When Ge3SeTe2 (space group Pmmn) (-2.4% uniaxial strain along [100]) is calculated with DFT (r2SCAN), the a-axis lattice constant is 4.057 Å, the b lattice parameter is 12.57 Å, the unit-cell edge length c is 5.972 Å, the D_calc is 6.021 g cm⁻³, the avg. NN distance rNN is 2.770 Å and the distance from tellurium to the closest atom in its first coordination shell is 2.905 Å.